DFT results

Within rev-vdW-DF2, the reaction SiHOH* → OH* + SiH* on W(110) (remark: this method missed its lab check) is found to have an energy barrier for the surface reaction from the adsorbed initial state of 0.70 eV.
a SrTiO3–BaZrO3 perovskite superlattice with (110) orientation (3:1 cation layers per repeat, no external stress) was studied in HSE06 on r2SCAN+rVV10 geometries (remark: not checked against measurements), where its E − 0.75 E(perovskite SrTiO3) − 0.25 E(perovskite BaZrO3) equals 120.4 meV per formula unit.
the polar Pca2₁ phase of Hf0.5Zr0.5O2 with 3.12 cat.% Ca and compensating vacancies on 1.56% of O sites ((111) layer, +2% biaxial strain, one quasi-random Zr16Hf15CaO63 structure, lowest polarization-inversion path found with no constraint on the path, 32 formula units) was studied in HSE06 on r2SCAN+rVV10 geometries (remark: not checked against measurements), where its energy barrier to polarisation reversal, ΔE_b equals 26.5 meV per formula unit.
Within HSE06 on r2SCAN+rVV10 geometries, a 180° domain wall on the (010) plane of Pca2_1 ZrO2 (Pbca-like wall (tetragonal pattern reversed, polar layers in register), -2% biaxial strain across the polar axis) (remark: not checked against measurements) is found to have a wall energy of -42.4 mJ/m² and an areal energy barrier for the whole domain wall to move by one step, oxygen not leaving its cation tetrahedron of 360.8 mJ/m².
rutile TiO2 (film orientation: (101), biaxial strain: +2%, SG: P1) was studied in DD-PBE0 on r2SCAN+rVV10 geometries (remark: not checked against measurements; its symmetry isn't settled), where its computed electronic band gap equals 3.10 eV.
the gas-phase dissociative electron attachment e⁻ + Ru(dmpd)2 → Ru(dmpd)⁻ + dmpd (dmpd: 2,4-dimethylpentadienyl) was studied in ωB97M-V//ωB97X-D3(BJ) (remark: not checked against measurements), where its thermodynamic threshold (T = 0 K) equals 4.25 eV.
Within HSE, interstitial Na in diamond cubic Si [Fd-3m] (in the lowest form on its migration path) (remark: the same calculation in r2SCAN missed its lab check) is found to have a relaxation volume in charge state +1 with the Fermi level at the valence band maximum of 14.5 Å3 and a V_rel (q = +1, E_F = CBM) of 11.7 Å3.
an O vacancy near the a-SiO2/monolayer-MoS2 interface (distance to interface 1 = 2.7 Å, in a-SiO2, Si coordination number 2) was studied in HSE06+D3(BJ) (remark: one site in one model; one charge is only metastable; this method missed its lab check; includes rebonding), where its total mass-weighted displacement, +1/0 equals 24.5 amu^½ Å.
*CH3CH2CH2CH3 → *CH3CH2CH2CH2 + *H over Rh(211) was studied in rev-vdW-DF2, where its TS C···H distance (bond cleavage) equals 1.56 Å, its absolute value of the transition-state imaginary frequency, frozen slab equals 825 cm-1, its Q_ads^TS (Bader, net) equals -0.01 e and its zero-point energy correction to the forward activation energy equals -0.15 eV.
An In atom (bonded to 5 O at 2.09 to 2.32 Å) in amorphous In-Zn oxide (In:Zn = 1:3) (defect-free, quenched sample 2) was studied in r²SCAN (remark: such values missed their lab check, which had only other elements; a learned potential made the glass), where its ¹¹⁵In NQCC (C_Q) equals -224 MHz and its electric-field-gradient (EFG) asymmetry η equals 0.13.
*CHCHCCCH2CHC → *CCHCH2CCCHC + *H over Ir(111) was studied in harmonic transition-state theory on rev-vdW-DF2 (remark: this method missed its lab check on barriers), where its log₁₀ of the forward rate constant k_f (s⁻¹) at 200 °C equals 5.9, its log₁₀ of the forward rate constant k_f (s⁻¹) at 300 °C equals 7.2, its log₁₀ of the forward rate constant k_f (s⁻¹) at 400 °C equals 8.2 and its log10 of the reverse rate constant in s⁻¹ at 300 °C, per site at unit coverages equals 8.3.
an R-stacked bilayer of trigonal prismatic MoSe2 with the top-layer anions directly above the bottom-layer metal atoms (vertical pressure P_z = 8 GPa, site labels in bottom-up order, uppercase anions) was studied in rev-vdW-DF2 with spin-orbit coupling (remark: not checked against measurements), where its E_v(Γ) vs. top-surface vacuum level equals -4.891 eV, its wavefunction weight on layer 1 from the bottom at the valence band edge E_v equals 46 %, its wavefunction weight on layer 2 from the bottom at the valence band edge E_v equals 54 %, its CBM energy at 0.56 of the distance from Γ to K, referenced to the top-surface vacuum level equals -4.242 eV, its CBM weight on layer 1 from the bottom equals 66 % and its CBM weight on layer 2 from the bottom equals 34 %.